Task: estimate the rev-vdW-DF2 result for cyclo[CH(O)CHCHCHCH] adsorbed on Mo(111).
Answer: shortest bond from adsorbate O to surface Mo 1.91 Å, shortest bond from adsorbate C to surface Mo 2.18 Å, O-C bond length within the adsorbate 1.42 Å and longest C-C bond length within the adsorbate 1.54 Å

Task: estimate the r2SCAN+rVV10 result for MeSO3H adsorbed on bare β-Mo2N(001) (coverage 0.69 per nm², intact) (remark: the surface is metastable, as it has a lower form; at best metastable, as a reacted form is lower in r2SCAN+rVV10).
Answer: shortest bond from adsorbate O to surface Mo 2.30 Å, shortest hydrogen bond (O-H···N, from the adsorbate's H to the acceptor) 2.01 Å, largest change in S-O bond length on adsorption -0.052 Å, largest change in O-H bond length on adsorption 0.048 Å and largest change in S-C bond length on adsorption -0.017 Å